Calculations on the recoil ejection of SiF from the surface of F-modified (100) Si (2×1 reconstruction, starting termination of one H per dimer atom, 5.1 F-for-H substitutions per nm²) (entire SiF fragment knocked perpendicularly away from the surface, initially held by 3 Si–Si bonds with its Si atom 1.52 Å lower than the highest atom, lateral cell area 1.18 nm², 0 K) with RPBE on r2SCAN geometries (remark: the same calculation in r2SCAN missed its lab check on differences between elements' cohesive energies) yield a frozen-atom removal energy (to take neutral SiF far away with every atom frozen) of 5.61 eV.